r2SCAN run on Ge2Ru4Th (space group P42/mnm, #136), (211) surface plane (remark: on (211), next to Ru and Th) finished: dissociative adsorption barrier of gas-phase N2 (r2SCAN) = 0.10 eV, N2 dissociation barrier relative to the adsorbed molecule at the r2SCAN level = 1.22 eV, ETS(N2 dissociation, r²SCAN) = 0.10 eV, E_ads(dissociated N2, adjacent fragments, r2SCAN) = -0.71 eV
r2SCAN+rVV10 run on AlCl8Nb (space group C2/c, #15) finished: bulk modulus = 17 GPa
r2SCAN+rVV10 run on O24Pb4Pt3Sn5 (space group P2, #3) finished: mass density = 8.96 g/cc, energy relative to competing phases = 45 meV/atom, atomization energy per atom = 4.54 eV/atom
r2SCAN, against HSE06's band edges run on Mg2S3TeZn2 (space group P-4m2, #115), substitutional copper impurity at the magnesium site finished: ionisation energy EA of the copper acceptor measured from the valence-band edge = 1.10 eV, deepest defect level measured from the nearest band edge = 1.10 eV
r2SCAN+rVV10 run on Ba4Sb3 (space group I-43d, #220) finished: shear modulus G = 15 GPa, Young's modulus E = 39 GPa
r2SCAN run on Al6CoFe5 (space group P2/m, #10) finished: bulk modulus = 118 GPa
r2SCAN run on Ga2S3 (space group Iba2, #45) finished: calculated electronic band gap = 2.67 eV; vs experiment: Ga2S3 (Cc): band gap 2.8 eV
r2SCAN run on Gd8O19Si4 (space group P21, #4) finished: bulk modulus = 138 GPa